DFT results

We ran LAK on r2SCAN geometries on a Zn atom (with a share of the trapped electrons; neighbours O at 1.93, 2.04 and 2.14 Å; nearest metal In at 2.77 Å; 3.76 Å from the defect) at interstitial H (charge -1; as a hydroxyl; nearest metals Zn at 2.5 Å, Zn at 2.7 Å, In at 2.8 Å, In at 2.8 Å and In at 3.0 Å) in amorphous In-Zn oxide (In:Zn = 1:1) (remark: such values missed their lab check; a learned potential made the glass; it may ionize in a larger cell; metals trap two of the electrons, and in HSE06 such forms are almost never as stable as charge +1) and found that its quadrupole coupling C_Q of ⁶⁷Zn is 23.2 MHz and its field-gradient asymmetry η is 0.72.

When the reaction MoOBr* → MoBr* + O* on Si-terminated Mo3Si(110) precovered with 8.9 O per nm² (1.35 nm² cell) is calculated with harmonic transition-state theory on optB88-vdW//rev-vdW-DF2 (remark: the same calculation in rev-vdW-DF2 missed its lab check on clean surfaces' barriers; the surface itself rearranges; the layer has a lower arrangement that the search missed; the layer rearranges into a higher form than its reference, and a lower one may exist), the log10 of the forward rate constant in s⁻¹ (200 °C) is 4.7, the log10 of the forward rate constant in s⁻¹ (300 °C) is 6.2 and the log10 of the forward rate constant in s⁻¹ (400 °C) is 7.2.

When Ni_{i} migration in Ti (titanium) [P63/mmc] is calculated with DFT-r2SCAN (remark: this method missed its lab check), the energy of the highest saddle above the substitutional guest is 1.22 eV.

We ran one-shot HSE06 on r2SCAN+rVV10 orbitals and geometries on a free-standing (001) film of 6 cation layers cut from tetragonal (P42/nmc) HfO2 (indexed on a 3.6 × 3.6 × 5.2 Å cell, with 2 H2O taken up on each face per 25 Å² cell) (remark: not checked against measurements; the film left that phase as it relaxed, and what it became depends on the search; sensitive to the arrangement of H; the k-mesh can miss a band edge) and found that its ionisation energy (mean of both faces) is 7.27 eV and its electron affinity (mean of both faces) is 1.29 eV.